Simulation summary

formula	system	theory	remark	result
(01-12) face of α-AlF3 after addition of one AlF3 formula unit	ligand transfer F* + HI → I* + HF, which hands I to the added Al atom (originally bonded to 5 F), 1.92 nm^2 surface supercell	r2SCAN+rVV10	-	Bader atomic charge of the reacting aluminum atom in the transition-state structure 2.62 e; Bader atomic charge of the reacting fluorine atom in the transition-state structure -0.79 e; Bader atomic charge of the reacting hydrogen atom in the transition-state structure 0.49 e; Bader atomic charge of the reacting iodine atom in the transition-state structure -0.50 e
fluorinated alpha-Al2O3(0001), 10.2 F/nm²	ligand transfer F* + HCOOH → HCOO* + HF, which hands HCOO to a top Al atom (originally bonded to 2 O and 2 F), 1.37 nm^2 surface supercell	r2SCAN+rVV10	the starting site has a lower form	Bader atomic charge of the reacting aluminum atom in the transition-state structure 2.61 e; Bader atomic charge of the reacting fluorine atom in the transition-state structure -0.81 e; Bader atomic charge of the reacting hydrogen atom in the transition-state structure 0.69 e